Simulation summary

Crystal & Space group & System & Theory & Remark & Thermoelectric power (TEP) at 900 K with doping of 1e+18 per cubic centimetre [μV K⁻¹] & Thermoelectric power (TEP) at 900 K with doping of 1e+19 per cubic centimetre [μV K⁻¹] & Thermoelectric power (TEP) at 900 K with doping of 1e+20 per cubic centimetre [μV K⁻¹] & Thermoelectric power (TEP) at 900 K with doping of 1e+21 per cubic centimetre [μV K⁻¹] \\
\hline
AgVF6 & P42/mcm & electrons & HSE06+SOC & The electrons are so heavy that they may hop rather than move in bands, which the calculation assumes & -921 & -723 & -524 & -325 \\